When an O atom (bonded to 1 In and 2 Ga; 2.60 Å from the defect) at interstitial H (charge -1; as a hydroxyl; nearest metals In at 2.4 Å, Zn at 2.5 Å, Ga at 2.6 Å, Zn at 2.9 Å and In at 3.0 Å) in amorphous form of InGaZnO4 is calculated with HSE06 on r2SCAN geometries (remark: such values missed their lab check; a learned potential made the glass; the structure isn't a minimum in HSE06; it may ionize in a larger cell; metals trap two of the electrons, and in HSE06 such forms are almost never as stable as charge +1), the C_Q(¹⁷O) is 6.51 MHz.